Computed values

HISS predicts that a threefold-coordinated Ga atom with one dangling bond and three N neighbours, near the interface between SiO2 and the polar faces of Al0.25Ga0.75N (0.6 Å into the Al0.25Ga0.75N from interface 1, the metal face, (0001), of Al0.25Ga0.75N against SiO2, total charge 0, reaction: among the atoms of Ga-H + H2O, a step that breaks Ga-H and O-H and forms Ga-O and H-H) (remark: one path at one site in one model; a more direct path may be much lower; not checked against measurements) has a transition-state energy relative to the isolated neutral passivated site and gas-phase H2O of -1.06 eV.